Calculated properties

When [Si(C₃H₂O₄)(OH)₄]2- (solvent: water) (trigonal bipyramidal, singlet, ligand bound by 1 carboxyl O; ligand, in any protonation state: malonate) is calculated with ωB97M-V/SMD//B3LYP-D4 with no outer waters, the Wiberg index of the silicon–carboxyl oxygen bond is 0.33, the smallest Wiberg bond order among the Si–OH bonds is 0.61 and the maximum Si–OH Wiberg bond index is 0.72.

We ran ωB97M-V/SMD//B3LYP-D4 with no outer waters on aqueous [Si(C6H4NO2)(OH)4]⁻ (octahedral, singlet, ligand bound by 1 carboxyl O and 1 ring N; ligand, in any protonation state: picolinate) and found that its Wiberg index of the silicon–carboxyl oxygen bond is 0.39, its Si–ligand Wiberg bond order (ring N donor) is 0.32, its smallest Wiberg bond order among the Si–OH bonds is 0.59 and its maximum Si–OH Wiberg bond index is 0.60.